DFT results

Crystal	Symmetry	System	measured	Theory	Result
Zr2IBr3	Pm, #6	-	-	r2SCAN+rVV10	density 5.57 g/cm³; formation energy with respect to competing phases 25 meV/atom; E_coh 4.35 eV/atom
MnCoBe4	F-43m	-	-	r2SCAN	magnetization M 0.70 μB per atom
Li2Al2SeSCl4	P2	-	-	r2SCAN+rVV10	formation enthalpy -1.70 eV/atom
vaterite calcium carbonate (Ama2 model)	-	-	-	PBE	magnetization M 0.00 μB per atom
FeO	P2	-	-	r2SCAN+U	magnetization M 0.00 μB per atom
GaIr3Se5	Pmn21, #31	-	-	HSE06	calculated band-gap energy 0.78 eV
GeSi2O6	P4/mmm, #123	-	-	r2SCAN	magnetization M 0.00 μB per atom
Tl2PbSb2O5	Cm, #8	no spin	-	vdW-DF-cx	mean atomic volume 20.0 A^3/atom
Ca6Pt3Sn	P63mc, #186	-	-	PBE	formation enthalpy -0.74 eV/atom
LuMgGa	P-62m, #189	-	-	r2SCAN	mean atomic volume 21.2 A^3/atom
Hg2AlBr4	P-1, #2	-	-	r2SCAN+D4	density 5.62 g/cm³
RbTaS3	P63mc, #186	-	-	r2SCAN	magnetization M 0.00 μB per atom
LiCaP	P63/mmc, #194	-	-	LAK	magnetization M 0.00 μB per atom
TiS	P63/mmc	-	-	derived from r2SCAN and from the RPA on formation and cohesion (on PBE's orbitals)	RPA correction to the formation energy 0.04 eV/atom
Mn4Sb2Te	I-4m2, #119	-	-	r2SCAN+rVV10	maximum magnetic moment on an individual atom 4.34 μ_B; Js 0.00 T; energy of the lowest non-ferromagnetic order relative to the ferromagnetic state -241 meV per magnetic atom
cesium silver antimony bromide double perovskite	-	-	band gap = 1.64 eV (double perovskite, indirect)	HSEsol	calculated direct band gap 2.61 eV; calculated band gap with SOC 1.36 eV; density 4.74 g/cm³; formation energy with respect to competing phases 3 meV/atom
NaCdMoF6	P312, #149	-	-	r2SCAN	formation enthalpy -2.63 eV/atom
RbPbIO6	P6322	-	-	r2SCAN+rVV10	mean atomic volume 17.6 A^3/atom
CsHoCdTe3	Cmcm, #63	-	density = 5.977 g/cm³ (orthorhombic, calculated from X-ray cell)	PBE	density 5.64 g/cm³; formation energy with respect to competing phases -15 meV/atom
CoFeF6	Imma, #74	-	-	r2SCAN+U	formation enthalpy -2.35 eV/atom
Hf3Ti2Si3	P63/mcm	-	-	r2SCAN	mean atomic volume 16.9 A^3/atom
RbLi3BeO3	Cmcm, #63	-	-	PBE	magnetization M 0.00 μB per atom
rutile CrO2	P42/mnm	-	density = 4.83 g/cm³ (rutile), cohesive energy = 5.16 eV per atom	PBE	density 4.83 g/cm³; formation energy with respect to competing phases -30 meV/atom; E_coh 5.36 eV/atom; N(EF) 0.21 per eV per atom
Tl2AgAuCl4	P42/mcm, #132	-	-	r2SCAN+rVV10	magnetization M 0.00 μB per atom